tetragonal Y2Ag (space group I4/mcm) / r2SCAN+rVV10 / largest atom-resolved magnetic moment: 0.24 Bohr magnetons / saturation magnetisation μ_0M_s: 0.17 T / magnitude of the spin polarisation P at the Fermi energy: 31 % / energy advantage of parallel spin alignment over the best alternative arrangement: 49.2 meV per magnetic atom
EuCl5 (space group Cmmm) / r2SCAN+rVV10 / largest atom-resolved magnetic moment: 6.28 Bohr magnetons / saturation magnetisation μ_0M_s: 0.42 T / magnitude of the spin polarisation P at the Fermi energy: 92 % / energy advantage of parallel spin alignment over the best alternative arrangement: 7 meV per magnetic atom